MACE-MPA-0 (machine-learned potential) predicts that P substituting for Se (5-fold site) in SrLuCuSe3 (Cmcm) (1 in 18) has a ΔE_sub of 1.17 eV.
DFT-PBEsol predicts that Pd substituting for Si in orthorhombic PtSi (Pnma) (1 in 16) has a ΔE_sub of 0.26 eV.